Computed values

orthorhombic ordered Ge0.875Sn0.125 (space group Pmn2_1), neutral Ge monovacancy (site 6 of 7), 32-atom host supercell, Ge-rich regime by LDA (remark: doubtful: it includes the strain energy of another functional's geometry) → formation enthalpy 2.3 eV